MoN₂ (No. 187), biaxial ε∥ = +1.5%, (0001) plane; r²SCAN; lattice parameter a 2.953 Å; c-axis lattice parameter 3.859 Å; volumetric mass density 7.062 g/cm3; mean nearest-neighbour (NN) spacing 1.633 Å; minimum first-shell distance around N 1.398 Å; maximum first-shell N–neighbour separation r_max 1.398 Å
MgZrIrCu (F-43m); LDA; wavenumber of the lowest-lying optical phonon at the Brillouin zone centre (negative if imaginary) 117.3 cm⁻¹
SrO (No. 194); mBEEF; computed bandgap energy 3.7 eV [experiment: SrO (NaCl type, Fm-3m): band gap 6.0 eV (approximate)]
Rh2PdZn3 (P4/mmm), +0.5% biaxial strain in the (100) plane; GGA-PBEsol (remark: without LO-TO splitting); top zone-centre optical mode 230 cm⁻¹
Zr₆NiIn₂ (No. 189); GGA-PBEsol; single-crystal elastic constant C33 159.8 GPa; single-crystal elastic constant C44 44.09 GPa; VRH Poisson's ratio 0.319; polycrystalline longitudinal elastic wave velocity vl 4.787 km/s; isotropic aggregate VS 2.470 km/s; θD from elastic constants 299.1 K
Al5As3O3 (Pmm2); SOGGA (remark: without LO-TO splitting); top zone-centre optical mode 1061 cm⁻¹
Ta₂ZrN₃ (No. 46); GGA-PBEsol; computed bandgap energy 0.0 eV
AlNbO4 (Pnc2); revPBE0; computed bandgap energy 5.6 eV